We ran perturbation theory (r2SCAN) on AgZn2GaSe4 [I-42m] and found that its electronic permittivity, as AMSET was given it is 7.1.
We ran r2SCAN on Sr3Sn5O12 [Ia-3d] and found that its density is 5.78 g/cm³, its energy above competing phases is 148 meV/atom, its cohesive energy is 4.92 eV/atom and its states at Fermi level is 0.08 per eV per atom.